C18H12Br2MnN6 [P-1] by r2SCAN+rVV10 → nearest neighbours (C–H) 1.08 Å, nearest neighbours (C–N) 1.32 Å, nearest neighbours (Mn–N) 2.14 Å, nearest neighbours (Mn–Br) 2.47 Å
Pd8CuGa2 [Immm] by r2SCAN → nearest neighbours (Pd–Ga) 2.57 Å, nearest neighbours (Pd–Cu) 2.62 Å
VRh3Al2 [P4/mmm] by r2SCAN → nearest neighbours (Rh–Al) 2.55 Å, nearest neighbours (V–Rh) 2.68 Å
ScPdAu6 [C2/m] by r2SCAN → nearest neighbours (Au–Au) 2.88 Å, nearest neighbours (Pd–Au) 2.88 Å, nearest neighbours (Sc–Au) 2.89 Å
La5AuGe2 [I4/mcm] by r2SCAN → nearest neighbours (La–Ge) 3.03 Å, nearest neighbours (La–Au) 3.11 Å
Zr5Fe4Ir [P4/mmm] by r2SCAN → nearest neighbours (Zr–Fe) 2.74 Å, nearest neighbours (Zr–Ir) 2.85 Å
CsHgCl2 [I4/mmm] by r2SCAN+rVV10 → nearest neighbours (Hg–Hg) 2.66 Å, nearest neighbours (Hg–Cl) 2.82 Å, nearest neighbours (Cs–Cl) 3.51 Å
Mg2TaCo5B2 [P4/mbm] by r2SCAN → nearest neighbours (Co–B) 2.04 Å, nearest neighbours (Ta–Co) 2.52 Å, nearest neighbours (Mg–B) 2.55 Å